DFT-PBEsol run on CaRhSn2 (space group Cmcm), (001) surface, 14.9 Å film finished: work function φ = 4.06 eV